Simulation summary

tetragonal MgHfN2 (100) [I41/amd, tetragonal], MgHfN2 termination above MgHfN2, from the bulk band edges
functional: HSE06
E_vac − E_VBM: 4.6 eV

rhombohedral Ba2SeS [R-3m, rhombohedral], N replacing S (N_S)
functional: r2SCAN+rVV10 with HSE06 band edges
free-to-bound emission linewidth at 300 K (hole capture in charge state -1): 0.42 eV